[a mean-field microkinetic model on r2SCAN+rVV10//rev-vdW-DF2 (worse than guessing on published processes)] thermal ALD of Ru on Ru(0001) from Ru(cymene)(chd), then CH3CH2I, then H2, doses: 10 Pa for 2 s then 100 Pa for 10 s then 100 Pa for 10 s, with 5 s purges, chd: 1,3-cyclohexadiene, cymene: p-cymene (remark: this model missed its lab check; the model has no sink for the precursor's carbon, so any that stays limits growth; self-limited growth, with solid C favoured): net Ru growth per cycle (400 °C) = 0.78 atoms/nm²